DFT results

Compound	Symmetry	Method	Result	experiment
cubic Y2O3	Ia-3	vdW-DF-cx	formation energy -3.92 eV/atom	formation enthalpy = -1905.3 kJ/mol (298 K)
matlockite-type PbFBr	-	PBEsol	calculated smallest direct gap 2.464 eV	-